DFT results

Q: What does DFT-r2SCAN give for a Si dangling bond (backed by three O) with added CH3 near the interface of SiO2 on Si0.75Ge0.25(110) strained to Si (4.3 Å into the amorphous SiO2 from interface 2) (remark: one site in one model; this method missed its lab check)?
A: The d(C-H), q = 0 is 1.087 angstrom, the carbon–hydrogen harmonic stretching wavenumber, charge state 0 is 3134 cm-1, the anharmonically corrected C-H stretching frequency, q = 0 is 3021 cm-1, the harmonic ω(C-D) at charge state 0 is 2301 cm-1 and the anharmonic fundamental C–²H stretch wavenumber, charge state 0 is 2239 cm-1.